Al2PdRh (P4/mmm, tetragonal); r2SCAN meta-GGA; electronic DOS at the Fermi energy 0.41 per eV per atom
Ce2Al3Ge4 (Cmce); r2SCAN meta-GGA; electronic DOS at the Fermi energy 0.38 per eV per atom
Sr3Rh4Si4 (I-43m); r2SCAN meta-GGA; electronic DOS at the Fermi energy 0.39 per eV per atom
BiAu3Ba6 (P21/m, monoclinic); r2SCAN meta-GGA; electronic DOS at the Fermi energy 0.59 per eV per atom
AlFe4Nb (F-43m, cubic); r2SCAN meta-GGA; electronic DOS at the Fermi energy 0.49 per eV per atom
Ca2GeSi (P21/m, monoclinic); r2SCAN meta-GGA; electronic DOS at the Fermi energy 0.36 per eV per atom
CaMg2Pd2As2 (R-3m); r2SCAN meta-GGA; electronic DOS at the Fermi energy 0.21 per eV per atom
VTa2Se6 (C2/m, monoclinic); r2SCAN+rVV10; electronic DOS at the Fermi energy 0.21 per eV per atom
Ca2Pd3AuSi4 (P-4m2); r2SCAN meta-GGA; electronic DOS at the Fermi energy 0.45 per eV per atom
Zn3Au2Sc (P6/mmm, hexagonal); r2SCAN meta-GGA; electronic DOS at the Fermi energy 0.31 per eV per atom
SnGa2Mg3 (P4/mmm, tetragonal); r2SCAN meta-GGA; electronic DOS at the Fermi energy 0.35 per eV per atom
ZrHf4Sc4 (C2/m, monoclinic); r2SCAN meta-GGA; electronic DOS at the Fermi energy 0.94 per eV per atom